Crystal, Space group, Functional, Result
marcasite RuP₂, -, DFT (r2SCAN), m_e* along a 0.44 m0; effective electron mass in the c direction 0.76 m0; electron effective mass m_e* along the b direction 1.6 m0
CuP₂O₆, C2/c, DFT (r2SCAN), conduction-band density-of-states effective mass 27 m0; CB effective density of states at 300 K 3.5e+21 cm^-3; separation between the lowest conduction band and the next one of the same spin 3.05 eV; hole effective mass 11 m0; m_dh* 15 m0; effective density of states for holes at T = 300 K 1.5e+21 cm^-3
Ba₂PdIn₇, P4̄m2, DFT (r2SCAN), barium 5d density of states at the Fermi energy per eV per barium atom 0.50; palladium 4d density of states at the Fermi energy per eV per palladium atom 0.27; indium 5s density of states at the Fermi energy per eV per indium atom 0.062; indium 5p density of states at the Fermi energy per eV per indium atom 0.36
Y2ZrRh2, Immm, DFT (r2SCAN), N(E_F) 0.87 per eV per atom